{"formula": "CF3CO adsorbed on Rh(111) precovered with 4.0 N per nm²", "case": "1.01 nm² cell", "xc": "rev-vdW-DF2", "minimum adsorbate–surface O–Rh distance [Å]": 2.08, "minimum adsorbate–surface C–Rh distance [Å]": 2.11, "r(O–C) within the adsorbate [Å]": 1.28, "C–C bond length in the adsorbate [Å]": 1.55, "longest C-F bond length in the adsorbate [Å]": 1.36}